Computed values

## GaMn₂ThGe in P4/nmm, #129
r2SCAN results
magnetic moment: 0.00 μB/atom

## BeIrHf in P6₃/mmc, #194
r2SCAN results
magnetic moment: 0.00 μB/atom

## Fe₂LaAs₂ in I4/mmm, #139
r2SCAN results
magnetic moment: 0.00 μB/atom

## MgThI5Br in P1
r2SCAN+U+rVV10 results
magnetic moment: 0.00 μB/atom

## ordered Rb₀.₅K₀.₅I₀.₅Br₀.₅ in Pmmn, #59
PBE results
magnetic moment: 0.00 μB/atom

## TiNiP in Pnma
r2SCAN+rVV10 results
magnetic moment: 0.00 μB/atom

## AgICl₄ in C2/c, #15
PBE results
magnetic moment: 0.00 μB/atom

## MnMgBiRbO₆ in P312, #149
r2SCAN+rVV10 results
magnetic moment: 0.00 μB/atom